Computed values

Si<sub>13</sub>As<sub>9</sub> (space group C2/m, monoclinic) by r2SCAN -> average volume per atom 26.3 A^3/atom
Nb<sub>9</sub>O<sub>8</sub>N (space group P4/mmm, tetragonal) by r2SCAN -> bulk modulus B 261 GPa